Simulation summary

Compound & Symmetry & Case & Method & Energy of substitution [eV] \\
\hline
B4 Ca2 Co1 Ru3 & P$\bar{4}$m2, no. 115 & $\mathrm{Pd_{Ru}}$ center (site 3 of 3), 1 in 12 & PET-OMAD-S (machine-learned potential) & -0.3 \\